Simulation summary

When Ga5AsSb4 (space group Cm) is calculated with DFT (LDA), the volume is 26.6 Å³/atom.